Crystal; Symmetry; System; Theory; Remark; Overall reaction energy per atom removed [eV]
Ru bulk; P63/mmc; etch reaction Ru(s) + Hacac(g) → Ru(acac)(g) + 0.5 H2(g); r2SCAN+rVV10; another spin state is close in energy; 5.21